crystal, symmetry, theory, θ_D from elastic constants [K]
IrRuSi2, Pmn21, GGA-PBEsol, 483.4
AsO6PSn, P312, HSE, 532.0
Be2Cd2HgTe5, R3m, GGA-PBEsol, 186.5
N2TaV, Pmm2, GGA-PBEsol, 736.9
CGe3, P-3m1, GGA-PBEsol, 380.7
CaLi2Sn2Sr, P-3m1, r²SCAN, 271.9
Ge2Ir, Pnnm, GGA-PBEsol, 332.2
Br2HK, I4/mcm, GGA-PBEsol, 168.5